DFT results

tetragonal C2H10Cl2N2Pt (space group P4/mnc) was studied in r²SCAN+rVV10, where its electron effective mass in the ab plane equals 1.7 m_e and its m_e*[001] equals 7.0 m_e.
orthorhombic STeTh (space group Pnma) was studied in r²SCAN+rVV10, where its conduction-band effective mass along b equals 0.67 m_e, its m_e*[001] equals 0.77 m_e and its effective electron mass in the a direction equals 0.77 m_e.
Within r²SCAN+rVV10, BaZnMnTe3 (space group Cmcm) is found to have an effective electron mass in the a direction of 0.16 m_e, a m_e*[001] of 0.96 m_e and a conduction-band effective mass along b of 1.4 m_e.
Rb3Pa2PuO9 (space group P-3m1) was studied in r²SCAN, where its electron effective mass in the ab plane equals 18 m_e.
Within r²SCAN+rVV10, monoclinic Bi2InK3S6 (space group C2/m) is found to have an effective electron mass in the a direction of 0.24 m_e, a conduction-band effective mass along b of 0.24 m_e and an electron effective mass perpendicular to the ab plane of 9.5 m_e.
Cs2SrCu2Cl6 (space group C2/m) was studied in r²SCAN+rVV10, where its conduction-band effective mass along b equals 0.42 m_e, its electron effective mass at 2° from the a axis equals 0.48 m_e and its electron effective mass at 2° from the normal to the ab plane equals 0.58 m_e.
Within r²SCAN+rVV10, hexagonal Br4H2TbTm (space group P-6m2) is found to have an electron effective mass in the ab plane of 1.8 m_e and a m_e*[001] of 1.1 m_e.
C26H46O4 (space group P-1) was studied in r²SCAN+rVV10, where its electron effective mass at 22° from the normal to the bc plane equals 1.8 m_e and its effective mass of electrons at an angle of 13° to [1−10] equals 3.3 m_e.
CaBi2ZrO6 (space group R3) was studied in r²SCAN, where its electron effective mass in the ab plane equals 1.0 m_e and its m_e*[001] equals 0.75 m_e.
Within r²SCAN+rVV10, triclinic C12H19Cl3N2O (space group P1) is found to have an effective electron mass in the a direction of 5.0 m_e.
orthorhombic GeSe3TeZr (space group Cmc2_1) was studied in r²SCAN+rVV10, where its effective electron mass in the a direction equals 0.38 m_e, its m_e*[001] equals 1.4 m_e and its conduction-band effective mass along b equals 1.6 m_e.
orthorhombic HfSiTe4 (space group Cmc2_1) was studied in r²SCAN+rVV10, where its effective electron mass in the a direction equals 0.39 m_e, its m_e*[001] equals 0.44 m_e and its conduction-band effective mass along b equals 0.68 m_e.